DFT results

a-HfO2 on a-In3GaZn2O8, mean line of the regular Ga atoms inside the amorphous In3GaZn2O8 in a stack
functional: PBEsol ΔSCF on HSE06 geometries
remark: one small model of the interface
difference of the Ga 2p binding energy from that of gaseous GaCl3 (the solid's counted from the valence band maximum of amorphous In3GaZn2O8, and the gas's from the vacuum level): -10.18 eV